Ni₂SeS (R3m), 2:2 superlattice by r2SCAN meta-GGA -> mean density of states in a window of roughly ±0.4 eV centred on E_F 0.527 states/eV per atom
MoVS₂TeSe (P3m1), 1:1 superlattice by PBE+D3(BJ) -> volume 18.9 Å³/atom
Y₂Te₂Se, 2D sheet, bilayer, 180° twist, Te on top of Y by PET-OMAD-S+D3(BJ) (machine-learned potential) -> bilayer E_bind per unit area 0.612 J/m^2
LuIr₃B₂ (P6/mmm) by DFT (PBEsol) -> volume 13.0 Å³/atom
PbSiSnGe (Pm), 1:1 superlattice by DFT-LDA -> mean density of states in a window of roughly ±0.4 eV centred on E_F 0.191 states/eV per atom
Ti4AlGaC2 (P-6m2), 1 + 1 superlattice by DFT (PBEsol) -> crystallographic density D_x 4.804 g/cm³, mean nearest-neighbour (NN) spacing 2.278 Å, lattice parameter along the a axis 3.042 Å, c 13.47 Å, mean nearest-neighbour (NN) distance of gallium for a coordination number of 12 2.926 Å, mean nearest-neighbour (NN) distance of aluminum for a coordination number of 12 2.955 Å
PtSSe, 2D sheet by PBE+D3(BJ) (remark: doubtful) -> ionisation energy 6.34 eV
PbZrO3 (P4mm) by WC -> effective mass of electrons 0.32 m0
V2NbCN2 (Amm2) by PET-MAD-S 1.6 (machine-learned potential) -> formation enthalpy -0.82 eV/atom
Ni2Pd2SiGe3 (Pm), 2 + 2 superlattice by SCAN -> mean density of states in a window of roughly ±0.4 eV centred on E_F 0.295 states/eV per atom
K₂PtSeS (Pmmn), 2:2 superlattice by DFT-LDA -> volume 23.9 Å³/atom
BaSrCuO2Te (P4mm), 1 + 1 superlattice by MACE-MPA-0 (machine-learned potential) -> formation enthalpy -1.80 eV/atom
GeBi₂SeTe₃, 2D sheet by DFT-LDA (remark: doubtful: it includes the strain energy of another functional's geometry) -> formation enthalpy -0.07 eV/atom
CuGaSeS (I2₁2₁2₁), 1:1 superlattice by r2SCAN meta-GGA -> effective mass of electrons 0.11 m0
Sb₂STeI₂ (Pmn2₁) by PBE+D3(BJ) -> orientationally averaged effective hole mass (harmonic average) 0.733 m0
HfTiTa₂N₄ (P2/m) by DFT (PBEsol) -> volume 10.4 Å³/atom